Calculated properties

SiO2/Si0.75Ge0.25(001) strained to Si, Si dangling bond (backed by two Si and one Ge, a centre of the Pb family) near the interface, 0.9 Å into the Si0.75Ge0.25 from interface 1, total charge 0, reaction: Si-H → H in one of that atom's back bonds
functional: r²SCAN
remark: one path at one site in one model; the same calculation in HSE06 missed its lab check
forward barrier: 1.71 eV
reverse barrier: 0.07 eV
reaction energy (final less initial state): 1.64 eV

(111) surface of iridium with 25% of its fcc hollows occupied by oxygen in a 2×2 superstructure, surface Ir atom (bonded to 9 Ir, and to O of the adsorbate; 1.2 Å below the adsorbate-free surface's top heavy atom) beside intact adsorbed MoO2Cl2, adsorption density 0.98 nm⁻²
functional: r2SCAN+rVV10
remark: a bond of the surface opens
shortest bond length Ir-Ir: 2.65 Å
longest bond length Ir-Ir: 2.83 Å
bond length Ir-O (to the adsorbate): 2.01 Å